Simulation summary

Q: What does r2SCAN+rVV10 give for Ti₄Al₃Bi (space group P4/nmm)?
A: The volume is 18.8 Å^3/atom.

Task: estimate the r2SCAN+rVV10 result for AlN (space group P4/nmm).
Answer: theoretical band gap 3.73 eV
Measurements on AlN (wurtzite, P63mc) find a band gap of 6.2 eV (300 K, direct).

Q: What does r2SCAN+rVV10, against HSE06's band edges give for interstitial H in InGa3As4 (space group I-42m)?
A: The donor transition level below the conduction band minimum is 0.31 eV, the acceptor ionization energy ΔE_A from the valence band edge is 0.76 eV, the trap depth of the deepest defect level, relative to the nearest band edge is 0.31 eV and the formation energy of interstitial H⁺ with the Fermi level at the valence band maximum is 1.42 eV.

Task: estimate the r2SCAN+rVV10 result for TaSe₃ (space group P2₁/m).
Answer: D_calc 8.14 g/cm³, E_compound − E_competing phases 40 meV/atom, cohesive energy per atom 4.83 eV per atom and DOS at E_F 0.24 per eV per atom

Task: estimate the a search for surface states (r2SCAN) result for Sr3(AsO4)2 (space group R-3m) (face: (1 1 0)).
Answer: theoretical combined extension of occupied and unoccupied surface states into the gap 0.78 eV, theoretical energy by which filled surface states extend into the bandgap 0.72 eV and theoretical extension of empty surface states into the gap from the conduction band edge 0.06 eV

Task: estimate the r²SCAN result for the (111) surface plane of Pm₂Zr₂O₇ pyrochlore.
Answer: surface energy σ 1.10 J m⁻²

Q: What does r2SCAN+rVV10 give for Na2Sr3YCuZn4Si5 (space group R3m)?
A: The volume is 21.8 Å^3/atom.

Task: estimate the vdW-DF-cx result for Sc₂NH₂ (space group R-3m).
Answer: magnetization M 0.00 μB/atom

Task: estimate the r²SCAN result for RhTi₃Se₆ (space group R-3).
Answer: D_calc 5.89 g/cm³, E_compound − E_competing phases 73 meV/atom, cohesive energy per atom 4.57 eV per atom and DOS at E_F 0.63 per eV per atom

Task: estimate the r²SCAN result for the (221) surface plane of PmB₄ (space group P4/mbm).
Answer: E_ads(N) from r2SCAN -1.54 eV

Task: estimate the r²SCAN result for the (10-10) surface of KBa6TaSi6F42 (space group R-3).
Answer: surface energy σ 0.30 J m⁻²

Q: What does HISS give for MgAl2SiN4 (space group Pmn21)?
A: The theoretical HISS band gap is 6.66 eV and the offset of the lowest direct gap above the band gap calculated with HISS is 0.12 eV.

Task: estimate the HSE result for MgTiV₂O₈ (space group C2/m).
Answer: volume 12.1 Å^3/atom

Task: estimate the r²SCAN result for Sc₃Ta₂Pb₂B₈ (space group Immm).
Answer: enthalpy of formation -0.74 eV per atom

Q: What does r²SCAN give for Ni₅Cu₂Zn₆ (space group I-43m)?
A: The magnetization M is 0.00 μB/atom.

Q: What does r²SCAN give for CoMn₃Mo₂N₆ (space group R3m)?
A: The maximum atomic magnetic moment μ_max is 3.85 μB, the saturation magnetization is 0.00 T and the energy of the lowest non-ferromagnetic order relative to the ferromagnetic state is -176 meV per magnetic atom.

Task: estimate the r²SCAN result for Pt₅GeSb (space group P4/mmm).
Answer: shear modulus 24 GPa and elastic modulus (E) 69 GPa

Q: What does SCAN give for Ba3BeO4 (space group R-3c)?
A: The D_calc is 5.75 g/cm³.

Task: estimate the r²SCAN result for CaCu₂O₂ (space group I4₁/amd).
Answer: CB to CB+1 separation ΔE at the CBM k-point 0.41 eV, closest approach in energy of the top valence band to the next lower band around the VBM 0.00 eV, m_h* along the lightest direction 1.29 m_e, hole effective mass in the heaviest direction 4.47 m_e, absolute VBM offset between spin channels 0.00 eV and separation ΔE between the top valence band and the next lower band at the hole band edge 0.00 eV

Task: estimate the r²SCAN result for SrLaAlO₄ (space group C2/m).
Answer: volume 12.7 Å^3/atom

Task: estimate the the single-layer tool (HSE06, on r2SCAN+rVV10's structure) result for InSe2 (space group C2/m).
Answer: band gap E_g of an isolated single layer at the HSE06 level 1.32 eV

Q: What does HSE give for Na₃BO₄ (space group P2₁/c)?
A: The theoretical band gap is 5.20 eV.

Task: estimate the r²SCAN result for the (20-21) surface plane of Mg₃Pt₅B (space group P-62m).
Answer: surface energy σ 1.59 J m⁻²

Q: What does HSE give for Li₅Zn₂N₃ (space group R-3m)?
A: The theoretical band gap is 1.64 eV.